Crystal; Symmetry; Functional; Remark; net magnetization [Bohr magnetons per atom]
PrOsSi₃; I4mm; DFT (PBE); 4f moments left out; 0.0
MnMoO₄; C2/m; r²SCAN+rVV10; -; 0.0
3R-MoTe₂; -; r²SCAN+D4; -; 0.0
NiReF₆; R3̄; PBE+U; -; 0.1